Calculated properties

[PBEsol] Ca2Zn2S3O in Pmm2: theoretical Eg = 1.59 eV
[r²SCAN] ordered Cd₀.₅Hg₀.₅Se₀.₅Te₀.₅ in R3m, No. 160: theoretical Eg = 0.00 eV